Calculated properties

r2SCAN on r2SCAN+rVV10 geometries gives a surface Al atom (bonded to 6 Ru and 3 Al, and to Cl of the adsorbate; level with the adsorbate-free surface's top heavy atom) beside reacted HfCl4 (split into Cl3Hf (on Al and Ru) and Cl (on Al and Ru)) on bare RuAl(110) (coverage 1.00 per nm²) (remark: other products may be lower) a Q_Bader of Al (ground state) of 1.91 e and a final-state Bader charge of Al, including the core-hole charge of 0.56 e.